DFT results

## Mo2CoNi2Si4 (P-3m1), (11-20) surface, 3.8 Å film
r²SCAN results
mean nearest-neighbor separation: 2.254 Å
slab thickness between the outermost nuclei: 2.414 Å
smallest interatomic separation: 2.190 Å

## Li$_2$NiO$_2$, (0001) surface slab, about 10 Å thick, with Cu for the outermost Li
HSE results
IP: 4.36 eV

## ZnV$_2$O$_6$ (C2, no. 5), $\mathrm{Pd_{Zn}}$ defect, 1 in 4
HSE results
remark: doubtful: it includes the strain energy of another functional's geometry
substitution energy E$_{sub}$: 2.53 eV

## AgAlTe2 (Pmn21), (010) surface, 8.8 Å film
HSE results
mean nearest-neighbor separation: 2.605 Å
slab thickness between the outermost nuclei: 6.985 Å
smallest interatomic separation: 2.502 Å

## ErTiGe (P4/nmm, no. 129)
v2-sregTM results
calculated energy band gap: 0.00 eV

## BaSc$_4$Al$_5$ (P4/mmm, no. 123), $\mathrm{Sn_{Al}}$ defect (site 3 of 3), 1 in 20
r²SCAN results
a: 3.515 Å
c-axis lattice parameter: 17.73 Å
average distance from the dopant site to its 14 nearest neighbors: 3.184 Å
per-atom volume change ΔV/V$_0$: 0.956 %

## LaAgCu, (110) film, about 8 Å thick (on the ordered crystal's own axes), with Sc for the outermost La
GGA-PBEsol results
mean nearest-neighbor separation: 2.613 Å
thickness t measured between outermost atomic centres: 5.842 Å
substituent–host NN distance in the slab: 2.635 Å

## Mg$_4$NiZn (Fmmm, no. 69), $\mathrm{Sn_{Zn}}$ defect, 1 in 4
r2SCAN+SOC results
remark: doubtful: it includes the strain energy of another functional's geometry
substitution energy E$_{sub}$: -0.16 eV

## Sc4Ga5Al (P4/m), neutral Al-on-Ga antisite (9-fold site), 30-atom cell, from the pure elements
GGA-PBEsol results
defect formation energy: 0.50 eV

## Cu$_2$HgGeS$_2$Se$_2$ (Fmm2, no. 42), $\mathrm{Zn_{Hg}}$ defect, 1 in 4
r²SCAN results
a: 7.872 Å
lattice parameter b: 7.932 Å
c-axis lattice parameter: 10.84 Å
average distance from the dopant site to its 4 nearest neighbors: 2.447 Å
per-atom volume change ΔV/V$_0$: -1.670 %

## Sc2CuAg3 (P4mm)
GGA-PBEsol results
DOS within ~0.4 eV of E$_F$: 0.391 states/eV per atom

## Ti$_3$VCo$_4$ (P4/mmm, no. 123), (110) surface plane, 10.4 Å film
SevenNet-0 (machine-learned potential) results
surface energy γ: 1.32 J m-2

## Zr4NbC4, (001) film, about 9 Å thick (on the ordered crystal's own axes)
vdW-DF3-opt1 results
DOS within ~0.2 eV of E$_F$: 0.426 states/eV per atom

## Ti5Se4 (I4/m), (110) surface, 20.3 Å film
OFR2 results
remark: doubtful: it includes the strain energy of another functional's geometry
surface energy γ: 0.61 J m-2

## Hf$_2$Co$_2$Zn, (010) surface slab, about 10 Å thick (on the ordered crystal's own axes), with Cu for the outermost Co
r²SCAN results
calculated energy band gap: 0.00 eV

## PbO$_2$ (Pnma, no. 62), (001) surface plane, 5.6 Å film
AM05 results
remark: doubtful: the gap is so narrow that the bands may be crossed or inverted
calculated energy band gap: 0.12 eV
lab value: bulk PbO2 (β, P42/mnm): optical gap = 1.7 eV

## Ca$_2$Mg$_3$Ag (P6$_3$/mmc, no. 194), $\mathrm{Pb_{Ag}}$ defect, 1 in 6
r²SCAN results
substitution energy E$_{sub}$: -0.74 eV

## Y2CuTe (P21/m), Li substituting for Cu, 1 in 8
BLYP results
DOS within ~0.4 eV of E$_F$: 0.769 states/eV per atom

## Sc$_2$S$_2$Se (Immm, no. 71), $\mathrm{P_{Se}}$ defect, 1 in 7
r²SCAN results
substitution energy E$_{sub}$: 2.32 eV

## TiAl2 (Cmmm), Ag substituting for Ti, 8.33% Ag
r²SCAN results
DOS within ~0.4 eV of E$_F$: 0.451 states/eV per atom

## Mg$_4$Ag$_3$ (R$\bar{3}$, no. 148), $\mathrm{V_{Ag}}$[0] defect, 28-atom cell, Ag-rich
HSE results
remark: doubtful: it includes the strain energy of another functional's geometry
defect formation energy: 0.80 eV

## Pt$_2$Pd$_5$ (C2/m, no. 12), (001) surface plane, 18.2 Å film
HSE results
calculated energy band gap: 0.00 eV

## Nb$_3$MoRu (Cmcm, no. 63)
GGA-PBEsol results
enthalpy of formation: -0.21 eV per atom

## MoSSe (Pnnm, no. 58), freestanding sheet, 2 layers
r2SCAN+D3(BJ) results
energy of cleavage: 0.47 J m-2